First-principles data

full matrix elements in PBEsol, on HSE06's bands run on chalcopyrite BeGeAs2, carriers: holes finished: μ_h from full matrix elements = 760 cm²/Vs